Formula; Symmetry; Case; expt.; Functional; Result
trigonal Cd3ZnS2Te2; P3m1, No. 156; at p = 1.5 GPa; -; HSE06 hybrid DFT; "lattice constant a 4.280 Å; lattice constant c 14.05 Å; density 5.378 g/cm³; mean distance to the nearest neighbour 2.529 Å; shortest distance from Te to its first shell of neighbours 2.636 Å; longest distance from Te to its first shell of neighbours 2.814 Å"
rhombohedral GeSb2Se4; R-3m, No. 166; at p = 1.5 GPa; -; r²SCAN+rVV10; "lattice constant a 3.979 Å; lattice constant c 37.99 Å; density 6.043 g/cm³; mean distance to the nearest neighbour 2.778 Å; shortest distance from Se to its first shell of neighbours 2.772 Å; longest distance from Se to its first shell of neighbours 2.975 Å"
cubic Sc3AlO; Pm-3m, No. 221; -; -; r2SCAN meta-GGA; "lattice constant a 4.381 Å; density 3.513 g/cm³; mean distance to the nearest neighbour 2.372 Å"
tetragonal AgZn2AlTe4; I-42m, No. 121; -; -; r2SCAN meta-GGA; "lattice constant a 6.231 Å; lattice constant c 12.21 Å; density 5.435 g/cm³; mean distance to the nearest neighbour 2.656 Å"
monoclinic Sc6As2PS3; C2/m, No. 12; -; -; r2SCAN meta-GGA; "lattice constant a 6.522 Å; lattice constant b 11.30 Å; lattice constant c 6.518 Å; density 4.011 g/cm³; mean distance to the nearest neighbour 2.630 Å; β of the conventional cell 109.5 °"
triclinic Li2CaMgBr4Cl2; P1, No. 1; -1% [010] uniaxial strain; -; r2SCAN meta-GGA; "lattice constant a 6.698 Å; lattice constant b 6.734 Å; lattice constant c 7.319 Å; density 3.156 g/cm³; mean distance to the nearest neighbour 2.551 Å; shortest distance from Ca to its first shell of neighbours 2.704 Å"
tetragonal HgTe; P4_2/mnm, No. 136; +1.5% (001) biaxial strain; unstrained HgTe (F-43m): density 8.17 g/cm³; r2SCAN meta-GGA; "lattice constant a 8.160 Å; lattice constant c 4.588 Å; density 7.136 g/cm³; mean distance to the nearest neighbour 2.824 Å; shortest distance from Te to its first shell of neighbours 2.824 Å; longest distance from Te to its first shell of neighbours 2.915 Å"
tetragonal Al4NPAs2; P-42m, No. 111; -1% (001) biaxial strain; -; HSE06 hybrid DFT; "lattice constant a 5.223 Å; lattice constant c 5.333 Å; density 3.455 g/cm³; mean distance to the nearest neighbour 2.142 Å; shortest distance from N to its first shell of neighbours 1.995 Å; longest distance from N to its first shell of neighbours 1.995 Å"